DFT results

At the transition-state theory on optB88-vdW//r2SCAN+rVV10 level, the reaction [C6H4N3]* + HfCp(NMe2)3 → NMe2* + [C6H4N3]Hf(C5H5)(NMe2)2 (HfCp(NMe2)3 = (cyclopentadienyl)tris(dimethylamido)hafnium) at a full inhibitor layer of benzotriazole (bound by benzotriazole + OH* → C6H4N3* + H2O; 2.1 per nm²), less one molecule per cell, on non-crystalline SiO2 with 4.1 surface OH groups per square nanometer (lateral cell area 1.45 nm², under 10 Pa of gas) (remark: not checked against measurements; an unconfirmed saddle; one patch of a glass that a learned potential made; the reference layer relaxed to a lower form; the slab has a lower form; with estimated vibrations) shows a log10 of the site-normalized net reaction rate in s⁻¹ at 150 °C, with competing channels neglected of -2.7, a log10 of the site-normalized net reaction rate in s⁻¹ at 250 °C, with competing channels neglected of -3.1 and a log10 of the site-normalized net reaction rate in s⁻¹ at 350 °C, with competing channels neglected of -3.4.
According to transition-state theory on r2SCAN+rVV10, the reaction HfCp(NMe2)3 → Hf(C5H5)(NMe2)2* + NMe2* (HfCp(NMe2)3 = (cyclopentadienyl)tris(dimethylamido)hafnium) at a full inhibitor layer of 2,2,6,6-tetramethyl-3,5-heptanedione (enol) (bound by Hthd → C11H19O2* + ½ H2; 1.3 per nm²) on bare W(110) surface (lateral cell area 1.48 nm², under 10 Pa of gas) (remark: not checked against measurements; from a constrained structure, not a true saddle; the final products' energy is unknown; the inhibitors move aside, over an unknown barrier; with estimated vibrations) has a log10 of the site-normalized net reaction rate in s⁻¹ at 150 °C, with competing channels neglected of -37.4, a log10 of the site-normalized net reaction rate in s⁻¹ at 250 °C, with competing channels neglected of -31.6 and a log10 of the site-normalized net reaction rate in s⁻¹ at 350 °C, with competing channels neglected of -27.7.
According to transition-state theory on rev-vdW-DF2//r2SCAN+rVV10, the reaction N-H* + MoO2Cl2 → N-MoO2Cl* + HCl at a full inhibitor layer of pinacolborane (bound by HBpin + H* → BC6H12O2* + H2; 1.7 per nm²) on a-Si3N4 slab terminated by NH2 (4.3 nm⁻²) and NH (4.3 nm⁻²) (lateral cell area 1.16 nm², under 10 Pa of gas) (remark: not checked against measurements; an unconfirmed saddle; its edge-sharing tetrahedra may be unusually reactive; one patch of a glass that a learned potential made; the slab has a lower form; with estimated vibrations) has a log10 of the site-normalized net reaction rate in s⁻¹ at 250 °C, with competing channels neglected of -5.4, a log10 of the site-normalized net reaction rate in s⁻¹ at 400 °C, with competing channels neglected of -4.5 and a log10 of the site-normalized net reaction rate in s⁻¹ at 550 °C, with competing channels neglected of -3.9.
At the transition-state theory on rev-vdW-DF2//r2SCAN+rVV10 level, the reaction BuNH2 → C4H10N* + H* (by N-H scission; BuNH2 = butylamine) on non-crystalline Al2O3 with 7.2 surface OH groups per square nanometer (lateral cell area 1.11 nm², under 10 Pa of gas) (remark: this method missed its lab check on sticking probabilities; one patch of a glass that a learned potential made; the product can fall back, so it assumes a further step that takes 1 s; the slab has a lower form; with estimated vibrations) shows a log10 of the site-normalized net reaction rate in s⁻¹ at 150 °C, with competing channels neglected of -13.8, a log10 of the site-normalized net reaction rate in s⁻¹ at 250 °C, with competing channels neglected of -11.5, a log10 of the site-normalized net reaction rate in s⁻¹ at 350 °C, with competing channels neglected of -11.7 and a log10 of the site-normalized net reaction rate in s⁻¹ at 450 °C, with competing channels neglected of -12.1.
At the transition-state theory on r2SCAN+rVV10 level, the reaction Ru(tmm)(CO)3 → Ru(tmm)(CO)2* + CO* (Ru(tmm)(CO)3 = tricarbonyl(trimethylenemethane)ruthenium) at a full inhibitor layer of benzenethiol (bound by PhSH → C6H5* + S* + ½ H2; 1.9 per nm²) on bare Ru(0001) surface (lateral cell area 1.57 nm², under 10 Pa of gas) (remark: not checked against measurements; from a constrained structure, not a true saddle; the inhibitors move aside, over an unknown barrier; the top may be a constrained point on the way into the layer; with estimated vibrations) shows a log10 of the site-normalized net reaction rate in s⁻¹ at 150 °C, with competing channels neglected of -8.5, a log10 of the site-normalized net reaction rate in s⁻¹ at 250 °C, with competing channels neglected of -7.0 and a log10 of the site-normalized net reaction rate in s⁻¹ at 350 °C, with competing channels neglected of -6.0.